Crystal; Case; Method; Remark; Decadic logarithm of the reactive sticking coefficient at 300 °C in the absence of blocking by the layer
reaction MoCp(CO)2(NO)* → MoCp(CO)(NO)* + CO* on Mo(110) precovered with 1.7 (Cp) per nm²; 1.75 nm² cell; harmonic transition-state theory on r²SCAN+rVV10//rev-vdW-DF2; "the same calculation in rev-vdW-DF2 missed its lab check on clean surfaces' barriers; may be too fast, as any rise to the separated fragments isn't counted"; 0.0
the reaction O2* → 2 O* on Rh(111) precovered with 1.9 (Cp) per nm²; 1.57 nm² cell; harmonic transition-state theory on RPBE//rev-vdW-DF2; any barrier to entering the layer is left out; 0.0
the reaction HCOOH* → HCOO* + H* on Ru(0001) precovered with 1.3 PhEt per nm²; 1.59 nm² cell, PhEt: ethylbenzene; harmonic transition-state theory on optB88-vdW//rev-vdW-DF2; "the same calculation in rev-vdW-DF2 missed its lab check on clean surfaces' barriers; any barrier to entering the layer is left out"; 0.0
reaction Cu(dmap)2* → Cu(CH3N(CH3)CH2C(CH3)O)(dmap)* + H* on Al-terminated θ-CuAl2(001) precovered with 3.8 CH3 per nm²; 1.83 nm² cell, dmap: 1-dimethylamino-2-propoxide; harmonic transition-state theory on optB88-vdW//rev-vdW-DF2; "the same calculation in rev-vdW-DF2 missed its lab check on clean surfaces' barriers; the barrier may be too high, as the path starts above the reactants' lowest state; the surface itself rearranges; the layer rearranges into a higher form than its reference, and a lower one may exist; the search may have missed a lower arrangement of the layer; may be too fast, as any rise to the separated fragments isn't counted"; 0.0